First-principles data

formula & symmetry & functional & atomic volume [Å³/atom] \\
\hline
Na2AcYTeS3 & Pm & PET-OMat-S (machine-learned potential) & 27.5 \\
RhNi2Sn & P4/mmm & optB88-vdW & 13.9 \\